Compound  Symmetry  Case  Functional  Remark  Decohesion energy without relaxation at a separation of 0.25 Å beyond the equilibrium interplanar spacing [J m-2]  Decohesion energy without relaxation at a separation of 0.45 Å beyond the equilibrium interplanar spacing [J m-2]  Decohesion energy without relaxation at a separation of 0.53 Å beyond the equilibrium interplanar spacing [J m-2]  Decohesion energy without relaxation at a separation of 0.65 Å beyond the equilibrium interplanar spacing [J m-2]  Decohesion energy without relaxation at a separation of 0.9 Å beyond the equilibrium interplanar spacing [J m-2]  Decohesion energy without relaxation at a separation of 1.4 Å beyond the equilibrium interplanar spacing [J m-2]
copper (Cu)  Fm-3m, no. 225  (111) cleavage through a layer of substitutional Bi on Cu sites, 4.52 Bi atoms/nm² (1 per 4 primitive surface cells), charge-neutral supercell, cleaved between atomic layers 2.06 Å apart  DFT (r2SCAN)  the guests by themselves already part the crystal  0.079  0.195  0.245  0.321  0.466  0.686